Simulation summary

ordered Mg₀.₇₅Cd₀.₂₅O (R3̄m) was studied in MACE-MPA-0 (machine-learned potential), where its stiffness matrix element C44 equals 72.30 GPa, its VRH Poisson's ratio equals 0.259, its longitudinal acoustic velocity (polycrystalline average) equals 7.218 km s⁻¹, its transverse acoustic velocity vT in polycrystalline form equals 4.115 km s⁻¹ and its θD from elastic constants equals 619.6 K.

N₄Ti₅ (I4/m) was studied in MACE-MPA-0 (machine-learned potential), where its stiffness matrix element C44 equals 138.2 GPa, its VRH Poisson's ratio equals 0.223, its longitudinal acoustic velocity (polycrystalline average) equals 8.980 km s⁻¹, its transverse acoustic velocity vT in polycrystalline form equals 5.360 km s⁻¹ and its θD from elastic constants equals 800.5 K.

ordered Hg₀.₂Cd₀.₈Se (I4̄) was studied in PET-OMAD-S (machine-learned potential), where its stiffness matrix element C44 equals 21.70 GPa, its VRH Poisson's ratio equals 0.369, its longitudinal acoustic velocity (polycrystalline average) equals 3.395 km s⁻¹, its transverse acoustic velocity vT in polycrystalline form equals 1.548 km s⁻¹ and its θD from elastic constants equals 170.6 K.

Within MACE-MPA-0+D3(BJ) (machine-learned potential), Na3VTe4 (R3m) is found to have a stiffness matrix element C44 of 3.98 GPa, a VRH Poisson's ratio of 0.438, a longitudinal acoustic velocity (polycrystalline average) of 2.333 km s⁻¹, a transverse acoustic velocity vT in polycrystalline form of 0.775 km s⁻¹ and a θD from elastic constants of 85.68 K.

Within SevenNet-0 (machine-learned potential), CuPt₁₂Ti₃ (P4/mmm) is found to have a stiffness matrix element C44 of 60.36 GPa, a VRH Poisson's ratio of 0.393, a longitudinal acoustic velocity (polycrystalline average) of 4.149 km s⁻¹, a transverse acoustic velocity vT in polycrystalline form of 1.740 km s⁻¹ and a θD from elastic constants of 235.9 K.

Within MACE-MPA-0 (machine-learned potential), Al₆CrHf (P4/mmm) is found to have a stiffness matrix element C44 of 98.55 GPa, a VRH Poisson's ratio of 0.226, a longitudinal acoustic velocity (polycrystalline average) of 6.624 km s⁻¹, a transverse acoustic velocity vT in polycrystalline form of 3.940 km s⁻¹ and a θD from elastic constants of 518.4 K.

HfMnPd₆ (P4/mmm) was studied in PBEsol, where its stiffness matrix element C44 equals 111.7 GPa, its VRH Poisson's ratio equals 0.320, its longitudinal acoustic velocity (polycrystalline average) equals 4.915 km s⁻¹, its transverse acoustic velocity vT in polycrystalline form equals 2.528 km s⁻¹ and its θD from elastic constants equals 342.3 K.

Within rev-vdW-DF2, 2H-MoSSe is found to have a stiffness matrix element C44 of 19.41 GPa and a VRH Poisson's ratio of 0.198.